Mo2O3 [P4/mbm], (100) surface; DFT-r2SCAN; work function 5.65 eV
CdGa2SnAs4 [I-42m, #121]; r2SCAN+rVV10; formation energy -0.29 eV/atom
Ca2Cu5N3 [Amm2, #38]; DFT-r2SCAN (remark: the magnetic order is undecided); largest atomic moment 0.06 μB; magnetisation 0.01 T; size of the spin polarisation at Fermi level 45 %
Be2SnSiAs4 [I-4]; DFT-HSE06; theoretical least direct gap 1.69 eV; theoretical band gap with spin-orbit coupling 1.20 eV
ScGa2CrSe6 [R-3m, #166]; r2SCAN+rVV10; volume 22.6 Å³/atom
Ruddlesden-Popper SrLa2Al2O7 [I4/mmm, #139], plane: (0 0 1), along: 1 0 0; DFT-r2SCAN; ideal shear strength of the (001) planes along a 15.6 GPa; shear strain at the peak stress 16 %
NaCdBi [F-43m, #216]; r2SCAN+rVV10; density 6.74 g/cm³; cohesive energy 1.96 eV/atom; states at Fermi level 0.011 per eV per atom
Y2ScN3 [Pnma]; DFT-r2SCAN; theoretical band gap 0.80 eV
BaAu2NbS4 [I4/mmm]; DFT-r2SCAN; net magnetic moment 0.00 μB/atom
vanadium dioxyfluoride [P1, #1]; DFT-HSE06; theoretical band gap 3.40 eV
Y2Zr2O7 [P-1]; DFT-r2SCAN; shear modulus 74 GPa; Young's modulus 194 GPa
AlRhZrO5 [Cc, #9]; DFT-r2SCAN; formation energy -2.61 eV/atom
VFeAl [Imma, #74]; DFT-r2SCAN; density 5.47 g/cm³; energy above competing phases 150 meV/atom; cohesive energy 4.44 eV/atom; states at Fermi level 0.66 per eV per atom
Rb4Ba6Ni5Ir5O30 [P-3m1]; DFT-r2SCAN; bulk modulus 107 GPa
CmSI [P21/c]; r2SCAN+rVV10; formation energy -1.95 eV/atom
CoMnTe2 [P-4m2, #115]; r2SCAN+rVV10; density 6.04 g/cm³; energy above competing phases 117 meV/atom; cohesive energy 3.60 eV/atom
MnSc2HfSe6 [I41/amd]; r2SCAN+rVV10; largest atomic moment 4.22 μB; magnetisation 0.00 T; lead of parallel spins over the best other order -6 meV per magnetic atom
CaGe2Bi2 [P-3, #147]; DFT-r2SCAN; density 6.74 g/cm³; energy above competing phases 74 meV/atom; cohesive energy 3.18 eV/atom; states at Fermi level 0.09 per eV per atom
BeTi11O20 [P-1]; r2SCAN+U; density 4.02 g/cm³; energy above competing phases 37 meV/atom
HfFeP [Pnma, #62], ISPIN = 1; DFT-r2SCAN; density 10.95 g/cm³; cohesive energy 5.73 eV/atom; states at Fermi level 0.724 per eV per atom
ZrMoGa3 [Cmmm, #65]; DFT-r2SCAN; density 7.76 g/cm³; energy above competing phases 133 meV/atom; cohesive energy 4.29 eV/atom; states at Fermi level 0.39 per eV per atom
Na2ZrO3 [C2/c]; DFT-HSE06; net magnetic moment 0.00 μB/atom
α-titanium [P6_3/mmc, #194], ISPIN = 1; DFT-r2SCAN; theoretical band gap 0.00 eV; vs measured: Ti (P63/mmc): band gap = 0 eV (a metal, no gap)
SrSn2O5 [P2_12_12_1, #19]; DFT-r2SCAN; net magnetic moment 0.00 μB/atom
CoAlB3O7(OH) [Fmm2]; DFT-r2SCAN; shear modulus 176 GPa; Young's modulus 429 GPa
Cr7SbO12 [R-3, #148]; r2SCAN+U+rVV10; theoretical least direct gap 2.57 eV
CsVF3 [R3m, #160]; r2SCAN+U; volume 16.3 Å³/atom
Mg5Se3S2 [R-3m]; DFT-r2SCAN; density 3.63 g/cm³; energy above competing phases 19 meV/atom; cohesive energy 3.74 eV/atom
Ca3O2Br2 [C2/m, #12]; DFT-r2SCAN; volume 22.2 Å³/atom
BiOsO4 [P-1, #2]; DFT-HSE06; theoretical band gap 1.96 eV
ZnFe4SiO8 [Imm2, #44]; r2SCAN+U; formation energy -1.87 eV/atom
Ca2GaNbN4 [I-4, #82]; DFT-r2SCAN; theoretical band gap 3.33 eV